DFT results

| crystal | symmetry | functional | mean distance from the Sb site to its 4 nearest neighbours [Å] |
|---|---|---|---|
| GeO8Sb2Sr | C2/m, #12 | r²SCAN | 1.889 |